Y12BiIn11S36 [#6] by HSE06+D3 => net magnetic moment μ 0.0 μB per atom
Mn3Fe2 [#166] by r²SCAN (remark: the magnetic order is undecided) => net magnetic moment μ 0.0 μB per atom